formula	case	functional	remark	ε∞ along a	high-frequency relative permittivity ε∞ in the b direction	ε∞ (E ∥ c)
perovskite BaTiO3 with 2 Ba replaced by Pb in a supercell of 8 formula units	single SQS realization, lattice and atoms fully relaxed at zero pressure, Cm, axes apc ≤ bpc ≤ cpc	PBEsol	the same calculation in PBEsol on the r2SCAN+rVV10 structure missed its lab check	6.49	6.49	6.07
perovskite BaTiO3 with 1 La for Ba and 1 Al for Ti in 8 formula units	one quasi-random cell, stress-free, space group R3m, pseudocubic axes a ≤ b ≤ c	PBEsol on r2SCAN+rVV10 geometries	this method missed its lab check	6.02	6.02	6.02
RP-type layered perovskite Ba4Hf3O10	(001) film, +2% biaxial, Cmce, axes from the ideal Ruddlesden-Popper cell, labelled a ≤ b	LDA	the same calculation in PBEsol on the r2SCAN+rVV10 structure missed its lab check; functionals give different space groups	4.57	4.57	4.63
perovskite BaZrO3 with 2 Sc substituting for Zr and 1 O vacancy per 8 formula units	most favorable arrangement found, cell and ions relaxed, space group P4/mmm, referred to pseudo-cubic axes a ≤ b ≤ c	PBEsol on r2SCAN+rVV10 geometries	this method missed its lab check; its symmetry isn't settled	4.84	4.84	4.81